First-principles data

clean Cu(111), surface Cu atom (bonded to 9 Cu, and to C of the adsorbate; level with the adsorbate-free surface's top heavy atom; one of 3 alike) beside reacted COS (split into CO (on Cu) and S (on Cu)), θ = 1.14 nm⁻² / r2SCAN ΔSCF on r2SCAN+rVV10 geometries (remark: its lab check passed, but had no case like this; other products may be lower) / binding energy E_b of the copper 2p3/2 level with respect to the Fermi energy after calibration to one experimental line: 933.04 eV / Cu 2p3/2 chemical shift referenced to the substrate's own Cu 2p3/2 line: 0.24 eV / initial-state Cu 2p3/2 chemical shift referenced to the substrate signal: 0.29 eV / final-state term of ΔE_B(Cu 2p3/2) relative to the substrate peak: -0.05 eV